Calculated properties

compound & symmetry & theory & remark & ΔH$_{f}$ [eV per atom] \\
\hline
ordered LaZn$_{3}$Si$_{0.5}$Ge$_{0.5}$ & Amm2, #38 & HSE06 hybrid DFT & - & -0.5 \\
ordered Ba$_{0.5}$Ca$_{0.5}$CdBi$_{2}$ & Imma, #74 & BEEF-vdW & doubtful: it includes the strain energy of another functional's geometry & -0.4 \\